DFT results

GGA-PBEsol predicts that the (110) surface plane of Mo1 W5 in No. 123 (film 8.9 angstroms in thickness) (remark: doubtful) has a DOS near E$_{F}$ (about ±0.2 eV) of 0.816 states/eV per atom.
r2SCAN+SOC gives the (110) surface plane of C4 Nb1 Ta2 W1 in No. 99 (film 4.4 angstroms in thickness) a DOS near E$_{F}$ (about ±0.2 eV) of 0.396 states/eV per atom.
GGA-PBEsol predicts that the (100) surface plane of Ca2 Mg1 Pt2 in No. 71 (film 8.6 angstroms in thickness) (remark: doubtful) has a DOS near E$_{F}$ (about ±0.2 eV) of 0.445 states/eV per atom.
r2SCAN+SOC gives the (11$\bar{2}$0) surface plane of C4 Hf1 V3 in No. 166 (film 7.5 angstroms in thickness) a DOS near E$_{F}$ (about ±0.2 eV) of 0.442 states/eV per atom.
DFT-LDA gives Ca5 In4 Zn1 in No. 123 a DOS near E$_{F}$ (about ±0.2 eV) of 0.487 states/eV per atom.
GGA-PBEsol predicts that a (001) film of AuCuIn (about 14 Å thick (on the ordered crystal's own axes), with Pd for the outermost In) (remark: doubtful) has a DOS near E$_{F}$ (about ±0.2 eV) of 0.451 states/eV per atom.
r²SCAN gives the (001) surface plane of Ag1 Ba1 Mg1 in No. 62 (film 9.0 angstroms in thickness) (remark: doubtful) a DOS near E$_{F}$ (about ±0.2 eV) of 0.761 states/eV per atom.
r²SCAN predicts that a (001)-cut slab of Cr1 Ra1 S2 (~9 Å thick, indexed on the ordered crystal's axes, outermost S replaced by Se) has a DOS near E$_{F}$ (about ±0.2 eV) of 0.159 states/eV per atom, a spin polarization near E$_{F}$ of 99.99 % and a maximum site-projected spin moment of 3.506 Bohr magnetons.
HSE gives WRuB4 in P-6m2 a DOS near E$_{F}$ (about ±0.2 eV) of 0.246 states/eV per atom.
HSEsol predicts that the (0001) surface plane of 9R Cu (film 12.4 angstroms in thickness) has a DOS near E$_{F}$ (about ±0.2 eV) of 0.249 states/eV per atom.
DFT-LDA gives the (10$\bar{1}$1) surface plane of Ge1 Sb2 Te4 in No. 166 (film 7.3 angstroms in thickness) a DOS near E$_{F}$ (about ±0.2 eV) of 0.485 states/eV per atom.
r²SCAN predicts that α-Sr$_{2}$CrO$_{4}$ in No. 139 has a DOS near E$_{F}$ (about ±0.2 eV) of 0.417 states/eV per atom, a spin polarization near E$_{F}$ of 100 % and a maximum site-projected spin moment of 1.993 Bohr magnetons.
HSE predicts that the (001) surface of HfTi4C2N3 in C2/m (4.8 Å film) has a DOS near E$_{F}$ (about ±0.2 eV) of 0.230 states/eV per atom.
vdW-DF3-opt1 predicts that the (010) surface plane of N1 Ni2 Sn2 Sr2 in No. 12 (film 10.4 angstroms in thickness) has a DOS near E$_{F}$ (about ±0.2 eV) of 0.515 states/eV per atom.
r2SCAN+rVV10 gives the (10$\bar{1}$0) surface plane of Al6 Co1 Ge2 in No. 189 (film 5.7 angstroms in thickness) a DOS near E$_{F}$ (about ±0.2 eV) of 0.408 states/eV per atom.
GGA-PBEsol predicts that the (100) surface plane of Mn1 Ti1 W2 in No. 129 (film 6.5 angstroms in thickness) (remark: doubtful) has a DOS near E$_{F}$ (about ±0.2 eV) of 1.116 states/eV per atom.
optB88-vdW predicts that the (11$\bar{2}$0) surface plane of As1 C1 Nb1 Ti1 in No. 187 (film 4.9 angstroms in thickness) has a DOS near E$_{F}$ (about ±0.2 eV) of 0.414 states/eV per atom.
r2SCAN+SOC predicts that the (10$\bar{1}$0) surface plane of Ga1 Ir1 Sc1 in No. 189 (film 6.1 angstroms in thickness) has a DOS near E$_{F}$ (about ±0.2 eV) of 0.584 states/eV per atom.
r2SCAN+SOC gives the (100) surface plane of ThCr2Si2-type SrRh$_{2}$As$_{2}$ (film 4.0 angstroms in thickness) a DOS near E$_{F}$ (about ±0.2 eV) of 1.018 states/eV per atom.
GGA-PBEsol predicts that the (101) surface plane of Au4 La1 Y1 in No. 123 (film 10.4 angstroms in thickness) has a DOS near E$_{F}$ (about ±0.2 eV) of 0.490 states/eV per atom.
GGA-PBEsol predicts that the (110) surface plane of Al4 Mn1 in No. 87 (film 4.4 angstroms in thickness) has a DOS near E$_{F}$ (about ±0.2 eV) of 0.501 states/eV per atom, a spin polarization near E$_{F}$ of -11.68 % and a maximum site-projected spin moment of 2.232 Bohr magnetons.
r²SCAN gives the (111) surface plane of B1 Nb2 Ru6 in No. 225 (film 18.2 angstroms in thickness) a DOS near E$_{F}$ (about ±0.2 eV) of 0.821 states/eV per atom.
DFT-LDA gives the (100) surface of Sr2Ag in Pnma (8.8 Å film) a DOS near E$_{F}$ (about ±0.2 eV) of 0.783 states/eV per atom.
MGGAC predicts that Au4 Pd3 Sc2 in No. 12 has a DOS near E$_{F}$ (about ±0.2 eV) of 0.485 states/eV per atom.
HSE12s predicts that the (001) surface of Fe5Co6Si in Immm (5.9 Å film) has a DOS near E$_{F}$ (about ±0.2 eV) of 0.142 states/eV per atom, a spin polarization near E$_{F}$ of 32.65 % and a maximum site-projected spin moment of 3.521 Bohr magnetons.
MS-B86bl gives the (010) surface plane of ordered Ta$_{0.5}$Nb$_{0.5}$Au in No. 35 (film 4.2 angstroms in thickness) a DOS near E$_{F}$ (about ±0.2 eV) of 0.685 states/eV per atom.
GGA-PBEsol predicts that the (001) surface plane of Au1 In1 La1 in No. 62 (film 12.3 angstroms in thickness) has a DOS near E$_{F}$ (about ±0.2 eV) of 0.756 states/eV per atom.
optB86b-vdW gives the (101) surface of NbNi4Al5 in P4/mmm (8.4 Å film) a DOS near E$_{F}$ (about ±0.2 eV) of 0.594 states/eV per atom.
r²SCAN gives the (110) surface of MoRu2Si in P4/mmm (6.0 Å film) a DOS near E$_{F}$ (about ±0.2 eV) of 0.771 states/eV per atom.
HSE predicts that the (11$\bar{2}$0) surface plane of Al3 Cu1 Ni1 in No. 160 (film 5.5 angstroms in thickness) (remark: doubtful) has a DOS near E$_{F}$ (about ±0.2 eV) of 0.301 states/eV per atom.
r²SCAN predicts that Pd2 Sn1 Ti2 in No. 166 has a DOS near E$_{F}$ (about ±0.2 eV) of 0.500 states/eV per atom, a spin polarization near E$_{F}$ of 66.78 % and a maximum site-projected spin moment of 0.907 Bohr magnetons.
SOGGA predicts that a (110)-cut slab of Ag1 Ni2 Si1 (thickness: approx. 8 Å, indexing: ordered cell) has a DOS near E$_{F}$ (about ±0.2 eV) of 0.491 states/eV per atom.